Relaxed structures from a DFT study of Na at the Σ5 (310)[001] symmetric tilt grain boundary in fcc Cu

They can include metastable forms and reference structures, such as a clean host or a free molecule. Learned potentials proposed many of the starting structures, and made any amorphous part.

A periodic cell (Cu159Na), relaxed in r2SCAN with the first 24 atoms held:
160
Lattice="7.1513 5.6536 0 -7.1513 5.6536 0 0 0 23.2678" pbc="T T T"
Cu 0.894 0.896 0
Cu -4.469 4.713 0
Cu -0.894 4.713 0
Cu 2.682 4.714 0
Cu -2.682 6.549 0
Cu 0.894 6.549 0
Cu 4.47 6.549 0
Cu -0.894 10.367 0
Cu -2.681 3.13 1.147
Cu 0.894 3.131 1.147
Cu -2.682 8.784 1.147
Cu 0.894 8.784 1.147
Cu -0.894 1.404 1.563
Cu -4.469 7.059 1.563
Cu -0.894 7.058 1.563
Cu 2.682 7.058 1.563
Cu -0.894 1.404 21.704
Cu -4.469 7.059 21.704
Cu -0.894 7.058 21.704
Cu 2.682 7.058 21.704
Cu -2.681 3.13 22.12
Cu 0.894 3.131 22.12
Cu -2.682 8.784 22.12
Cu 0.894 8.784 22.12
Cu -6.257 5.357 2.093
Cu -2.681 5.356 2.094
Cu 0.895 5.357 2.094
Cu 4.47 5.356 2.088
Cu -4.468 3.698 2.699
Cu -0.894 3.698 2.701
Cu 2.682 3.694 2.699
Cu -0.892 9.348 2.698
Cu 0.892 1.954 3.283
Cu -2.681 7.604 3.284
Cu 0.896 7.609 3.283
Cu 4.47 7.609 3.284
Cu -4.469 5.935 3.822
Cu -0.892 5.934 3.822
Cu 2.688 5.928 3.818
Cu 6.254 5.928 3.817
Cu -2.681 4.245 4.382
Cu 0.898 4.241 4.378
Cu 4.471 4.237 4.37
Cu 0.892 9.895 4.378
Cu -0.896 2.542 4.959
Cu 2.684 2.542 4.959
Cu -0.891 8.195 4.959
Cu 2.688 8.196 4.958
Cu 0.877 0.839 5.514
Cu -2.68 6.505 5.542
Cu 0.914 6.492 5.514
Cu 4.471 6.483 5.526
Cu -4.47 4.808 6.073
Cu -0.888 4.808 6.073
Cu 2.693 4.802 6.084
Cu -0.9 10.455 6.085
Cu -2.678 3.092 6.638
Cu 0.891 3.114 6.633
Cu -2.681 8.773 6.644
Cu 0.901 8.768 6.634
Cu -0.909 1.407 7.227
Cu -4.491 7.062 7.203
Cu -0.865 7.064 7.203
Cu 2.703 7.062 7.226
Cu -2.678 5.335 7.755
Cu -6.262 5.379 7.767
Cu 0.905 5.381 7.767
Cu 4.471 5.354 7.817
Cu -4.46 3.703 8.328
Cu -0.894 3.703 8.329
Cu 2.65 3.723 8.356
Cu -0.856 9.377 8.357
Cu 0.877 1.976 8.868
Cu 0.918 7.634 8.87
Cu 4.474 7.62 8.932
Na -2.677 7.56 9.146
Cu -4.607 5.919 9.531
Cu -0.745 5.923 9.536
Cu 2.666 5.972 9.54
Cu 6.28 5.97 9.54
Cu -2.675 4.329 10.043
Cu 0.898 4.254 10.073
Cu 4.474 4.359 10.115
Cu 0.899 9.909 10.075
Cu -0.89 2.544 10.489
Cu 2.688 8.199 10.489
Cu 2.474 2.516 10.572
Cu -0.679 8.174 10.574
Cu -4.452 4.772 11.645
Cu -0.897 4.77 11.646
Cu 2.683 4.756 11.649
Cu 0.874 0.916 11.731
Cu 0.924 6.572 11.73
Cu 4.473 6.619 11.662
Cu -0.886 10.411 11.65
Cu -2.674 6.558 11.905
Cu -0.889 2.527 12.79
Cu 2.718 2.529 12.835
Cu -0.917 8.183 12.837
Cu 2.69 8.181 12.79
Cu -2.675 4.234 13.226
Cu 0.899 4.24 13.214
Cu 4.475 4.264 13.22
Cu 0.902 9.895 13.213
Cu -4.47 5.941 13.771
Cu -0.882 5.941 13.77
Cu 2.682 5.95 13.751
Cu 6.266 5.95 13.751
Cu 0.899 1.959 14.358
Cu -2.676 7.613 14.399
Cu 0.901 7.612 14.358
Cu 4.475 7.606 14.353
Cu -4.466 3.69 14.944
Cu -0.888 3.69 14.944
Cu 2.686 3.705 14.957
Cu -0.888 9.359 14.957
Cu -6.252 5.371 15.482
Cu -2.677 5.368 15.486
Cu 0.899 5.371 15.481
Cu 4.474 5.375 15.483
Cu -0.889 1.408 16.042
Cu 2.686 7.062 16.041
Cu -4.471 7.065 16.051
Cu -0.884 7.065 16.051
Cu -2.677 3.105 16.621
Cu 0.896 3.109 16.624
Cu -2.678 8.768 16.634
Cu 0.9 8.763 16.625
Cu -4.466 4.807 17.188
Cu -0.891 4.808 17.188
Cu 2.684 4.811 17.195
Cu -0.89 10.465 17.195
Cu 0.896 0.842 17.741
Cu -2.678 6.497 17.74
Cu 0.899 6.496 17.741
Cu 4.473 6.495 17.741
Cu -0.892 2.542 18.306
Cu 2.682 2.544 18.31
Cu -0.891 8.198 18.31
Cu 2.685 8.195 18.307
Cu -2.68 4.241 18.885
Cu 0.894 4.242 18.887
Cu 4.472 4.243 18.892
Cu 0.897 9.896 18.888
Cu -4.468 5.933 19.446
Cu -0.893 5.933 19.446
Cu 2.683 5.933 19.45
Cu 6.259 5.933 19.45
Cu 0.895 1.955 19.983
Cu -2.68 7.609 19.983
Cu 0.896 7.609 19.983
Cu 4.471 7.609 19.983
Cu -4.469 3.697 20.568
Cu -0.894 3.697 20.568
Cu 2.681 3.698 20.57
Cu -0.893 9.351 20.57
Cu -6.255 5.358 21.173
Cu -2.681 5.358 21.172
Cu 0.894 5.358 21.173
Cu 4.471 5.357 21.174

A periodic cell (Cu159Na), relaxed in r2SCAN with the first 24 atoms held:
160
Lattice="7.1513 5.6536 0 -7.1513 5.6536 0 0 0 23.2678" pbc="T T T"
Cu 0.894 0.896 0
Cu -4.469 4.713 0
Cu -0.894 4.713 0
Cu 2.682 4.714 0
Cu -2.682 6.549 0
Cu 0.894 6.549 0
Cu 4.47 6.549 0
Cu -0.894 10.367 0
Cu -2.681 3.13 1.147
Cu 0.894 3.131 1.147
Cu -2.682 8.784 1.147
Cu 0.894 8.784 1.147
Cu -0.894 1.404 1.563
Cu -4.469 7.059 1.563
Cu -0.894 7.058 1.563
Cu 2.682 7.058 1.563
Cu -0.894 1.404 21.704
Cu -4.469 7.059 21.704
Cu -0.894 7.058 21.704
Cu 2.682 7.058 21.704
Cu -2.681 3.13 22.12
Cu 0.894 3.131 22.12
Cu -2.682 8.784 22.12
Cu 0.894 8.784 22.12
Cu -6.257 5.356 2.091
Cu -2.681 5.357 2.092
Cu 0.893 5.357 2.092
Cu 4.469 5.356 2.091
Cu -4.47 3.697 2.696
Cu -0.894 3.701 2.688
Cu 2.683 3.697 2.697
Cu -0.894 9.35 2.698
Cu 0.898 1.954 3.273
Cu -2.678 7.608 3.284
Cu 0.89 7.607 3.284
Cu 4.465 7.608 3.273
Cu -4.462 5.931 3.812
Cu -0.893 5.928 3.822
Cu 2.676 5.931 3.813
Cu 6.258 5.933 3.812
Cu -2.678 4.236 4.374
Cu 0.892 4.236 4.375
Cu 4.47 4.242 4.375
Cu 0.896 9.896 4.374
Cu -0.892 2.546 4.931
Cu 2.688 2.54 4.953
Cu -0.892 8.195 4.96
Cu 2.679 8.193 4.953
Cu 0.905 0.847 5.502
Cu -2.675 6.486 5.525
Cu 0.888 6.486 5.527
Cu 4.46 6.5 5.502
Cu -4.454 4.805 6.064
Cu -0.892 4.788 6.088
Cu 2.671 4.805 6.064
Cu -0.891 10.47 6.065
Cu -2.681 3.1 6.639
Cu 0.897 3.101 6.639
Cu -2.68 8.76 6.631
Cu 0.895 8.761 6.63
Cu -0.891 1.448 7.161
Cu -0.892 7.039 7.214
Cu -4.452 7.06 7.219
Cu 2.67 7.06 7.218
Cu -6.229 5.391 7.729
Cu 4.446 5.39 7.729
Cu -2.674 5.349 7.803
Cu 0.89 5.348 7.803
Cu -4.452 3.689 8.298
Cu 2.671 3.689 8.3
Cu -0.891 9.334 8.294
Cu -0.891 3.673 8.358
Cu 0.929 1.962 8.931
Cu -2.653 7.585 8.882
Cu 0.87 7.584 8.881
Cu 4.439 7.616 8.932
Cu 6.259 5.974 9.3
Cu -0.89 5.901 9.536
Cu -4.457 5.959 9.53
Cu 2.675 5.958 9.528
Cu 4.477 4.246 9.909
Cu 0.895 9.901 9.906
Cu -2.718 4.226 10.11
Cu 0.937 4.225 10.11
Cu -0.89 2.461 10.482
Cu 2.798 2.565 10.471
Cu -0.891 8.141 10.471
Cu 2.572 8.219 10.469
Cu 1.093 1.22 11.634
Cu -0.89 4.702 11.632
Cu -4.599 4.781 11.633
Cu 2.82 4.781 11.632
Na 6.264 5.049 11.635
Cu -2.674 6.548 11.633
Cu 0.893 6.547 11.635
Cu 4.279 6.869 11.619
Cu -0.89 2.46 12.786
Cu 2.8 2.564 12.797
Cu -0.889 8.14 12.795
Cu 2.577 8.216 12.795
Cu -2.716 4.225 13.154
Cu 0.938 4.223 13.153
Cu 4.478 4.246 13.358
Cu 0.897 9.898 13.359
Cu -0.889 5.899 13.729
Cu -4.455 5.957 13.738
Cu 2.675 5.956 13.737
Cu 6.263 5.972 13.97
Cu 0.933 1.961 14.334
Cu 4.442 7.616 14.336
Cu -2.65 7.583 14.384
Cu 0.874 7.584 14.383
Cu -0.89 3.671 14.909
Cu -4.451 3.687 14.967
Cu 2.672 3.688 14.968
Cu -0.89 9.332 14.972
Cu -2.671 5.347 15.462
Cu 0.892 5.348 15.462
Cu -6.226 5.389 15.538
Cu 4.447 5.389 15.536
Cu -4.45 7.059 16.048
Cu 2.671 7.058 16.049
Cu -0.89 1.448 16.107
Cu -0.889 7.038 16.052
Cu -2.679 3.1 16.627
Cu 0.898 3.1 16.627
Cu -2.678 8.759 16.636
Cu 0.897 8.76 16.636
Cu -4.454 4.804 17.203
Cu -0.892 4.788 17.179
Cu 2.671 4.804 17.204
Cu -0.892 10.469 17.202
Cu -2.672 6.486 17.74
Cu 0.891 6.486 17.74
Cu 0.907 0.846 17.764
Cu 4.462 6.5 17.764
Cu -0.892 2.547 18.337
Cu 2.688 2.539 18.314
Cu -0.891 8.194 18.307
Cu 2.679 8.192 18.314
Cu -2.677 4.237 18.893
Cu 0.893 4.236 18.892
Cu 4.47 4.241 18.892
Cu 0.897 9.895 18.892
Cu -0.892 5.928 19.445
Cu -4.462 5.931 19.455
Cu 2.677 5.931 19.454
Cu 6.258 5.932 19.455
Cu 0.898 1.954 19.993
Cu -2.676 7.607 19.983
Cu 0.892 7.608 19.984
Cu 4.467 7.608 19.993
Cu -4.47 3.697 20.572
Cu -0.893 3.702 20.581
Cu 2.682 3.697 20.572
Cu -0.894 9.35 20.569
Cu -6.256 5.357 21.175
Cu -2.68 5.358 21.175
Cu 0.895 5.358 21.175
Cu 4.47 5.357 21.175

A slab (Cu159Na), relaxed in r2SCAN with the first 24 atoms held:
160
Lattice="7.1513 5.6536 0 -7.1513 5.6536 0 0 0 35.08" pbc="T T F"
Cu -0.896 1.426 16.55
Cu -4.472 7.081 16.55
Cu -0.896 7.08 16.55
Cu 2.679 7.08 16.55
Cu -2.684 3.153 16.962
Cu 0.891 3.153 16.962
Cu -2.684 8.807 16.962
Cu 0.891 8.807 16.962
Cu 0.891 0.918 18.105
Cu -4.472 4.739 18.09
Cu -0.896 4.739 18.09
Cu 2.679 4.74 18.09
Cu -2.684 6.572 18.105
Cu 0.891 6.572 18.105
Cu 4.467 6.572 18.105
Cu -0.896 10.393 18.09
Cu -2.684 3.146 19.253
Cu 0.891 3.147 19.253
Cu -2.684 8.8 19.253
Cu 0.891 8.8 19.253
Cu -0.896 1.416 19.671
Cu -4.472 7.071 19.671
Cu -0.896 7.07 19.671
Cu 2.679 7.07 19.671
Cu -4.465 4.874 6.497
Cu -0.89 4.874 6.498
Cu 2.686 4.874 6.497
Cu -0.89 10.527 6.498
Cu 0.899 0.874 7.001
Cu -2.678 6.527 7.001
Cu 0.898 6.527 7.001
Cu 4.474 6.527 7.001
Cu -0.89 2.56 7.477
Cu 2.686 2.561 7.477
Cu -0.89 8.214 7.477
Cu 2.686 8.214 7.477
Cu -2.678 4.227 8.012
Cu 0.898 4.227 8.012
Cu 4.474 4.227 8.012
Cu 0.898 9.88 8.012
Cu -4.466 5.981 8.636
Cu -0.891 5.981 8.636
Cu 2.685 5.981 8.636
Cu 6.261 5.982 8.636
Cu 0.897 2.028 9.193
Cu -2.679 7.681 9.193
Cu 0.897 7.681 9.193
Cu 4.472 7.681 9.193
Cu -4.467 3.71 9.751
Cu -0.892 3.71 9.75
Cu 2.684 3.71 9.75
Cu -0.892 9.363 9.75
Cu -6.255 5.393 10.312
Cu -2.68 5.393 10.312
Cu 0.896 5.393 10.312
Cu 4.472 5.393 10.312
Cu -0.892 1.436 10.884
Cu -4.467 7.09 10.884
Cu -0.892 7.09 10.884
Cu 2.684 7.09 10.884
Cu -2.68 3.132 11.454
Cu 0.896 3.132 11.454
Cu -2.68 8.786 11.454
Cu 0.895 8.786 11.454
Cu -4.468 4.827 12.018
Cu -0.892 4.827 12.017
Cu 2.683 4.827 12.018
Cu -0.892 10.481 12.017
Cu 0.895 0.862 12.579
Cu -2.681 6.516 12.578
Cu 0.895 6.516 12.578
Cu 4.47 6.516 12.579
Cu -0.893 2.562 13.145
Cu 2.682 2.562 13.145
Cu -0.893 8.216 13.145
Cu 2.682 8.216 13.145
Cu -2.683 4.261 13.718
Cu 0.893 4.261 13.718
Cu 4.469 4.261 13.718
Cu 0.893 9.915 13.718
Cu -4.471 5.954 14.285
Cu -0.896 5.954 14.284
Cu 2.68 5.954 14.285
Cu 6.256 5.954 14.284
Cu 0.892 1.977 14.824
Cu -2.684 7.631 14.825
Cu 0.892 7.631 14.824
Cu 4.468 7.631 14.825
Cu -4.472 3.718 15.404
Cu -0.896 3.718 15.404
Cu 2.679 3.718 15.404
Cu -0.896 9.371 15.404
Cu -6.259 5.379 16.006
Cu -2.684 5.379 16.006
Cu 0.892 5.379 16.006
Cu 4.468 5.379 16.005
Cu -6.261 5.373 20.202
Cu -2.685 5.372 20.199
Cu 0.892 5.373 20.199
Cu 4.467 5.373 20.201
Cu -4.473 3.713 20.802
Cu -0.897 3.712 20.802
Cu 2.68 3.713 20.802
Cu -0.897 9.366 20.802
Cu 0.892 1.97 21.393
Cu -2.683 7.624 21.391
Cu 0.893 7.624 21.391
Cu 4.469 7.624 21.392
Cu -4.47 5.945 21.93
Cu -0.894 5.944 21.929
Cu 2.682 5.945 21.931
Cu 6.257 5.942 21.935
Cu -2.683 4.256 22.487
Cu 0.895 4.256 22.488
Cu 4.473 4.254 22.493
Cu 0.891 9.907 22.493
Cu -0.894 2.561 23.066
Cu 2.685 2.56 23.067
Cu -0.894 8.214 23.066
Cu 2.679 8.214 23.068
Cu 0.894 0.858 23.634
Cu -2.68 6.518 23.632
Cu 0.892 6.518 23.632
Cu 4.469 6.512 23.634
Cu -4.472 4.823 24.192
Cu -0.895 4.826 24.193
Cu 2.683 4.824 24.192
Cu -0.895 10.466 24.212
Cu -2.683 3.124 24.758
Cu 0.894 3.124 24.758
Cu -2.674 8.783 24.776
Cu 0.885 8.784 24.776
Cu -0.894 1.43 25.326
Cu -4.465 7.097 25.332
Cu -0.894 7.111 25.334
Cu 2.677 7.097 25.332
Cu -6.256 5.413 25.887
Cu -2.685 5.415 25.878
Cu 0.898 5.415 25.878
Cu 4.469 5.413 25.886
Cu -4.457 3.715 26.43
Cu -0.892 3.681 26.423
Cu 2.672 3.715 26.43
Cu -0.892 9.338 26.535
Cu 0.899 1.946 27.066
Cu -2.637 7.634 27.086
Cu 0.855 7.634 27.085
Cu 4.47 7.6 27.066
Cu -0.892 5.901 27.521
Cu 6.26 5.931 27.614
Cu -4.422 5.97 27.608
Cu 2.639 5.97 27.607
Cu -2.668 4.254 28.074
Cu 0.885 4.254 28.074
Cu 4.422 4.301 28.05
Cu 0.947 9.955 28.05
Cu -0.891 2.595 28.575
Cu 2.69 2.618 28.567
Cu 2.678 8.271 28.567
Na -0.889 8.056 29.503

A slab (Cu160Na), relaxed in r2SCAN with the first 24 atoms held:
161
Lattice="7.1513 5.6536 0 -7.1513 5.6536 0 0 0 35.08" pbc="T T F"
Cu -0.896 1.426 16.55
Cu -4.472 7.081 16.55
Cu -0.896 7.08 16.55
Cu 2.679 7.08 16.55
Cu -2.684 3.153 16.962
Cu 0.891 3.153 16.962
Cu -2.684 8.807 16.962
Cu 0.891 8.807 16.962
Cu 0.891 0.918 18.105
Cu -4.472 4.739 18.09
Cu -0.896 4.739 18.09
Cu 2.679 4.74 18.09
Cu -2.684 6.572 18.105
Cu 0.891 6.572 18.105
Cu 4.467 6.572 18.105
Cu -0.896 10.393 18.09
Cu -2.684 3.146 19.253
Cu 0.891 3.147 19.253
Cu -2.684 8.8 19.253
Cu 0.891 8.8 19.253
Cu -0.896 1.416 19.671
Cu -4.472 7.071 19.671
Cu -0.896 7.07 19.671
Cu 2.679 7.07 19.671
Na 0.896 2.949 5.07
Cu -4.474 4.888 6.499
Cu -0.928 4.888 6.506
Cu 2.725 4.886 6.506
Cu -0.88 10.542 6.499
Cu 0.898 0.855 7.038
Cu -2.692 6.541 6.995
Cu 0.899 6.51 6.976
Cu 4.488 6.54 6.995
Cu -0.892 2.563 7.462
Cu 2.688 2.563 7.463
Cu -0.886 8.21 7.467
Cu 2.684 8.21 7.467
Cu -2.692 4.228 8.018
Cu 0.898 4.224 7.972
Cu 4.489 4.227 8.018
Cu 0.899 9.868 8.019
Cu -0.895 5.989 8.642
Cu 2.691 5.989 8.641
Cu -4.46 5.983 8.652
Cu 6.254 5.983 8.652
Cu 0.897 2.036 9.208
Cu -2.678 7.684 9.195
Cu 0.897 7.669 9.184
Cu 4.472 7.683 9.195
Cu -0.89 3.712 9.743
Cu 2.683 3.712 9.743
Cu -4.47 3.705 9.752
Cu -0.888 9.358 9.751
Cu -6.255 5.396 10.309
Cu -2.677 5.392 10.316
Cu 0.897 5.386 10.298
Cu 4.469 5.392 10.315
Cu -0.894 1.441 10.888
Cu -4.465 7.095 10.888
Cu -0.889 7.091 10.889
Cu 2.682 7.091 10.889
Cu -2.68 3.134 11.454
Cu 0.896 3.136 11.461
Cu -2.68 8.788 11.454
Cu 0.896 8.786 11.451
Cu -4.469 4.829 12.016
Cu -0.89 4.827 12.016
Cu 2.682 4.827 12.017
Cu -0.891 10.482 12.016
Cu 0.895 0.863 12.577
Cu -2.68 6.517 12.579
Cu 0.895 6.514 12.575
Cu 4.47 6.516 12.579
Cu -0.894 2.563 13.147
Cu 2.683 2.563 13.147
Cu -0.893 8.218 13.147
Cu 2.682 8.218 13.147
Cu -2.683 4.262 13.718
Cu 0.893 4.262 13.723
Cu 4.469 4.262 13.718
Cu 0.893 9.915 13.717
Cu -4.472 5.955 14.284
Cu -0.895 5.954 14.284
Cu 2.68 5.954 14.285
Cu 6.256 5.955 14.284
Cu 0.892 1.978 14.824
Cu -2.683 7.631 14.825
Cu 0.892 7.631 14.823
Cu 4.467 7.631 14.825
Cu -4.472 3.719 15.405
Cu -0.897 3.718 15.404
Cu 2.68 3.718 15.404
Cu -0.896 9.373 15.405
Cu -6.259 5.379 16.005
Cu -2.684 5.379 16.006
Cu 0.892 5.379 16.008
Cu 4.468 5.38 16.006
Cu -6.26 5.373 20.2
Cu -2.685 5.373 20.2
Cu 0.891 5.373 20.199
Cu 4.467 5.373 20.2
Cu -4.472 3.712 20.802
Cu -0.897 3.713 20.802
Cu 2.679 3.713 20.801
Cu -0.896 9.366 20.802
Cu 0.892 1.97 21.393
Cu -2.683 7.623 21.392
Cu 0.892 7.623 21.393
Cu 4.468 7.623 21.393
Cu -4.47 5.945 21.931
Cu -0.894 5.944 21.931
Cu 2.681 5.944 21.931
Cu 6.257 5.944 21.931
Cu -2.682 4.256 22.487
Cu 0.894 4.255 22.487
Cu 4.47 4.256 22.487
Cu 0.894 9.909 22.488
Cu -0.894 2.56 23.066
Cu 2.682 2.56 23.066
Cu -0.893 8.213 23.066
Cu 2.682 8.213 23.066
Cu 0.894 0.859 23.636
Cu -2.682 6.513 23.636
Cu 0.894 6.513 23.636
Cu 4.469 6.513 23.636
Cu -4.47 4.821 24.195
Cu -0.894 4.822 24.195
Cu 2.681 4.822 24.195
Cu -0.894 10.475 24.195
Cu -2.682 3.127 24.762
Cu 0.894 3.127 24.761
Cu -2.682 8.78 24.762
Cu 0.894 8.78 24.762
Cu -0.894 1.44 25.332
Cu -4.469 7.094 25.331
Cu -0.893 7.094 25.332
Cu 2.682 7.094 25.332
Cu -6.257 5.411 25.891
Cu -2.682 5.412 25.891
Cu 0.894 5.412 25.891
Cu 4.47 5.412 25.891
Cu -4.468 3.712 26.441
Cu -0.892 3.712 26.441
Cu 2.684 3.712 26.441
Cu -0.892 9.366 26.441
Cu 0.897 1.957 27.065
Cu -2.679 7.611 27.066
Cu 0.897 7.611 27.066
Cu 4.472 7.611 27.066
Cu -4.468 5.944 27.605
Cu -0.892 5.944 27.605
Cu 2.684 5.944 27.605
Cu 6.259 5.944 27.605
Cu -2.679 4.256 28.078
Cu 0.897 4.256 28.078
Cu 4.472 4.255 28.078
Cu 0.896 9.909 28.078
Cu -0.891 2.603 28.579
Cu 2.684 2.603 28.579
Cu -0.891 8.256 28.58
Cu 2.684 8.257 28.58

A slab (Cu160Na), relaxed in r2SCAN with the first 24 atoms held:
161
Lattice="7.1513 5.6536 0 -7.1513 5.6536 0 0 0 35.08" pbc="T T F"
Cu -0.896 1.426 16.55
Cu -4.472 7.081 16.55
Cu -0.896 7.08 16.55
Cu 2.679 7.08 16.55
Cu -2.684 3.153 16.962
Cu 0.891 3.153 16.962
Cu -2.684 8.807 16.962
Cu 0.891 8.807 16.962
Cu 0.891 0.918 18.105
Cu -4.472 4.739 18.09
Cu -0.896 4.739 18.09
Cu 2.679 4.74 18.09
Cu -2.684 6.572 18.105
Cu 0.891 6.572 18.105
Cu 4.467 6.572 18.105
Cu -0.896 10.393 18.09
Cu -2.684 3.146 19.253
Cu 0.891 3.147 19.253
Cu -2.684 8.8 19.253
Cu 0.891 8.8 19.253
Cu -0.896 1.416 19.671
Cu -4.472 7.071 19.671
Cu -0.896 7.07 19.671
Cu 2.679 7.07 19.671
Na -4.46 7.69 4.837
Cu 2.687 4.843 6.502
Cu -4.465 4.907 6.491
Cu -0.898 4.887 6.49
Cu -0.88 10.539 6.489
Cu 0.906 0.879 7.003
Cu -2.686 6.532 7.005
Cu 0.908 6.521 6.99
Cu 4.466 6.52 6.99
Cu -0.891 2.558 7.459
Cu 2.686 2.565 7.529
Cu -0.888 8.211 7.458
Cu 2.687 8.219 7.467
Cu -2.677 4.225 8.008
Cu 0.888 4.223 8.006
Cu 4.485 4.223 8.005
Cu 0.899 9.878 8.008
Cu -0.887 5.983 8.634
Cu 2.686 5.982 8.637
Cu 6.259 5.983 8.633
Cu -4.467 5.976 8.661
Cu 0.887 2.027 9.209
Cu -2.668 7.68 9.21
Cu 0.897 7.678 9.184
Cu 4.473 7.678 9.185
Cu -4.467 3.706 9.743
Cu -0.893 3.707 9.746
Cu -0.89 9.361 9.746
Cu 2.684 3.715 9.762
Cu -6.261 5.391 10.309
Cu -2.674 5.391 10.309
Cu 0.896 5.391 10.309
Cu 4.473 5.391 10.309
Cu -0.898 1.436 10.887
Cu -4.467 7.096 10.888
Cu -0.885 7.09 10.887
Cu 2.685 7.091 10.884
Cu -2.682 3.132 11.45
Cu 0.892 3.135 11.462
Cu -2.676 8.789 11.462
Cu 0.898 8.786 11.45
Cu -4.468 4.828 12.012
Cu -0.893 4.827 12.016
Cu 2.684 4.829 12.022
Cu -0.891 10.48 12.017
Cu 0.895 0.862 12.575
Cu -2.68 6.516 12.575
Cu 0.897 6.515 12.579
Cu 4.47 6.515 12.578
Cu -0.896 2.563 13.147
Cu 2.682 2.564 13.147
Cu -0.891 8.216 13.147
Cu 2.683 8.217 13.146
Cu -2.684 4.261 13.717
Cu 0.892 4.262 13.722
Cu 4.47 4.262 13.722
Cu 0.895 9.915 13.717
Cu -4.471 5.954 14.283
Cu -0.896 5.954 14.283
Cu 2.68 5.954 14.287
Cu 6.257 5.954 14.284
Cu 0.892 1.977 14.823
Cu -2.683 7.631 14.823
Cu 0.893 7.631 14.824
Cu 4.467 7.631 14.824
Cu -4.472 3.719 15.404
Cu -0.897 3.718 15.404
Cu 2.679 3.718 15.404
Cu -0.895 9.372 15.404
Cu -6.258 5.38 16.005
Cu -2.684 5.38 16.005
Cu 0.891 5.379 16.007
Cu 4.469 5.379 16.007
Cu -6.26 5.373 20.2
Cu -2.685 5.373 20.2
Cu 0.891 5.373 20.2
Cu 4.467 5.373 20.2
Cu -4.472 3.713 20.802
Cu -0.897 3.712 20.802
Cu 2.679 3.713 20.802
Cu -0.896 9.366 20.802
Cu 0.892 1.97 21.393
Cu -2.683 7.623 21.393
Cu 0.892 7.623 21.392
Cu 4.468 7.623 21.392
Cu -4.47 5.945 21.931
Cu -0.894 5.944 21.931
Cu 2.682 5.944 21.931
Cu 6.257 5.944 21.931
Cu -2.682 4.255 22.487
Cu 0.894 4.255 22.487
Cu 4.47 4.256 22.487
Cu 0.894 9.909 22.488
Cu -0.894 2.56 23.066
Cu 2.682 2.56 23.066
Cu -0.893 8.213 23.066
Cu 2.682 8.213 23.066
Cu 0.893 0.859 23.636
Cu -2.682 6.513 23.636
Cu 0.894 6.513 23.636
Cu 4.469 6.513 23.636
Cu -4.47 4.821 24.195
Cu -0.894 4.821 24.195
Cu 2.681 4.822 24.195
Cu -0.894 10.475 24.195
Cu -2.682 3.127 24.762
Cu 0.894 3.127 24.761
Cu -2.682 8.78 24.761
Cu 0.894 8.78 24.762
Cu -0.894 1.44 25.332
Cu -4.469 7.094 25.331
Cu -0.893 7.094 25.332
Cu 2.682 7.094 25.332
Cu -6.257 5.411 25.891
Cu -2.682 5.411 25.891
Cu 0.894 5.412 25.891
Cu 4.47 5.412 25.891
Cu -4.468 3.712 26.442
Cu -0.892 3.712 26.441
Cu 2.684 3.712 26.441
Cu -0.892 9.365 26.441
Cu 0.897 1.957 27.066
Cu -2.679 7.61 27.066
Cu 0.897 7.611 27.066
Cu 4.472 7.611 27.066
Cu -4.468 5.944 27.606
Cu -0.892 5.944 27.605
Cu 2.684 5.944 27.606
Cu 6.259 5.944 27.605
Cu -2.679 4.256 28.078
Cu 0.897 4.256 28.078
Cu 4.472 4.255 28.078
Cu 0.896 9.909 28.078
Cu -0.891 2.603 28.579
Cu 2.684 2.603 28.579
Cu -0.891 8.256 28.579
Cu 2.684 8.256 28.58
